Q: What does a learned potential (on structures that it relaxed and DFT didn't) give for Cs7Fe4F15 (cesium iron fluoride) (P21/c) (ion: F, by: vacancy, directions: 3)?
A: The ML-potential V_F diffusion barrier E_mig for transport in all three directions is 0.875 eV.